We ran GGA-PBEsol on NaCl-type magnesium selenide and found that its total energy per atom referenced to the wurtzite (B4) structure is -44.40 meV atom⁻¹. When C2 Si1 Ta3 (P6₃/mmc) is calculated with vdW-DF2, the density of states N(E) averaged over approximately EF ± 0.4 eV is 0.484 states/eV per atom.